| Compound | Symmetry | System | Theory | Remark | Result | expt. |
|---|---|---|---|---|---|---|
| monoclinic rubidium metaphosphate (RbPO3) | P21/c | (001) face, t_film = 12.0 Å | MACE-MPA-0 (machine-learned potential) | - | surface energy 0.25 J/m2 | - |
| orthorhombic VMgO3(110) surface | Cmcm | t_film = 9.3 Å | PBEsol+SOC | - | electron affinity 3.48 eV | - |
| rhombohedral Au3BaSi(11-20) surface | R3m | t_film = 13.5 Å | PET-OMAD-S (machine-learned potential) | doubtful: the cells may differ in a second way, such as a distortion that only some of them made, so their differences needn't come from the stated change | surface energy 0.75 J/m2 | - |
| orthorhombic InSbSe3 | Cmc21 | - | rVV10 | - | calculated band gap 0.22 eV | InSbSe3 (α, orthorhombic): band gap 1.1 eV |
| orthorhombic CuPd2Zr(100) surface | Pmmn | t_film = 4.6 Å | rev-vdW-DF2 | doubtful: it includes the strain energy of another functional's geometry | surface energy 1.68 J/m2 | - |
| Cu3Au-type InPt3 | - | Ge atom occupying an In lattice site (GeIn), 1 of 8 replaced | r2SCAN+SOC | - | substitution energy 0.77 eV | - |
| Zn2NBr | Pna21 | (100) surface, 15.5 Å film | HISS+SOC | doubtful: it includes the strain energy of another functional's geometry | surface energy 0.71 J/m2 | - |
| hexagonal Fe6ZrGe6 | P6/mmm | neutral Fe monovacancy (VFe), supercell of 39 atoms | optPBE-vdW | not the ground state | density of states within about 0.4 eV of the Fermi level 0.901 states/eV per atom; spin polarisation near the Fermi level -33.63 %; net spin moment of the cell 22.98 μB; largest spin moment on one atom 1.700 μB | - |
| tetragonal Zn4SSe3 | I-42m | neutral Se monovacancy (VSe) (site 1 of 2), 32-atom host supercell, chemical potentials taken from the elemental phases | HSE06 | doubtful: it includes the strain energy of another functional's geometry | formation energy 3.73 eV | - |
| hexagonal Hg2Ca | P6/mmm | neutral Hg-on-Ca antisite (HgCa), supercell of 36 atoms | r2SCAN+SOC | - | density of states within about 0.4 eV of the Fermi level 0.428 states/eV per atom | - |
| monoclinic Ti5HfN5 | C2/m | W atom occupying a Hf lattice site (WHf), 1 of 4 replaced | r2SCAN | - | density of states within about 0.4 eV of the Fermi level 0.465 states/eV per atom | - |
| hexagonal Pt3Cr | P63/mmc | - | PBEsol | - | transverse speed of sound in a polycrystal 2.376 km/s; elastic Debye temperature 325.9 K | - |
| Ti5Mo | P-1 | (110) surface, 5.3 Å film | r2SCAN | - | density of states within about 0.2 eV of the Fermi level 1.259 states/eV per atom | - |
| SnGe7 | C2/m | - | vdW-DF3-opt1 | - | density of states within about 0.4 eV of the Fermi level 0.058 states/eV per atom | - |
| tetragonal Au4VHf(101) surface | P4/mmm | t_film = 9.6 Å | r2SCAN | - | surface energy 1.77 J/m2 | - |
| tetragonal RhIrBaB2 | I-4m2 | neutral Ir self-interstitial (Ir_{i}), supercell of 25 atoms | r2SCAN | - | density of states within about 0.4 eV of the Fermi level 0.252 states/eV per atom | - |